LDA gives the (001) surface of tetragonal NbPt7B [P4/mcc] a surface energy of 1.67 J/m2.

r²SCAN gives the (100) surface of Ti5TcO12 [P-421m] a surface energy of 1.06 J/m2.

r²SCAN gives the (011) surface of Ti5TaAlSnO [Pmn21] a surface energy of 1.89 J/m2.

r²SCAN predicts that the (101) surface of tetragonal Ta2Ru2SnTe [I-42d] has a surface energy of 2.09 J/m2.

r²SCAN predicts that the (24-1) surface of monoclinic BaGd7Sc7HfO16 [Cm] (remark: may be polar) has a surface energy of 0.78 J/m2.

r2SCAN+D4 gives the (10-13) surface of trigonal Bi4GeTe4 [P-3m1] a surface energy of 0.43 J/m2.

r²SCAN predicts that the (20-1) surface of monoclinic Ga2(NH2)F5 [C2] has a surface energy of 0.56 J/m2.

r²SCAN gives the (110) surface of cubic NiAlGe [F-43m] (spin-unpolarized) a surface energy of 1.54 J/m2.

r²SCAN predicts that the (102) surface of orthorhombic La5Th3Ge6 [Amm2] has a surface energy of 0.99 J/m2.

r²SCAN gives the (112) surface of orthorhombic scandia [Pna2_1] a surface energy of 1.45 J/m2.

r²SCAN gives the (001) surface of monoclinic Ba4Tb8Rh12Ir11 [P2/m] a surface energy of 0.49 J/m2.

r²SCAN gives the (10-11) surface of hexagonal InZr4N3 [P6_3/mmc] a surface energy of 1.88 J/m2.

r²SCAN predicts that the (210) surface of tetragonal ScTiRu4AlSi [P4/mmm] has a surface energy of 2.39 J/m2.

r²SCAN gives the (001) surface of tetragonal CaLu2O4 [P4_122] a surface energy of 1.17 J/m2.

r²SCAN predicts that the (101) surface of chalcopyrite ZnSiSb2 (remark: may be polar) has a surface energy of 0.73 J/m2.

r2SCAN+rVV10 gives the (100) surface of orthorhombic Ba3SnSi3Se [Pnma] (remark: perhaps lowered by a distortion) a surface energy of 0.63 J/m2.

r²SCAN predicts that the (001) surface of monoclinic Lu2Ti3O7S2 [P2_1/m] has a surface energy of 0.35 J/m2.

r²SCAN gives the (0001) surface of trigonal Zr2CTe2 [P-3m1] a surface energy of 0.04 J/m2.

r²SCAN predicts that the (110) surface of eta carbide (Fe2C) has a surface energy of 2.01 J/m2.

r²SCAN predicts that the (01-12) surface of Ba3Sn2Te6 [R-3c] has a surface energy of 0.28 J/m2.

r²SCAN gives the (110) surface of tetragonal Ti2WO [P4/nmm] a surface energy of 2.10 J/m2.

r²SCAN predicts that the (001) surface of tetragonal W24Mo3TcGeAs [P4mm] has a surface energy of 0.56 J/m2.

r²SCAN gives the (101) surface of orthorhombic V7FeB8 [Pmm2] a surface energy of 3.88 J/m2.

r2SCAN+rVV10 predicts that the (213) surface of tetragonal In5Bi3O [I4/mcm] has a surface energy of 0.47 J/m2.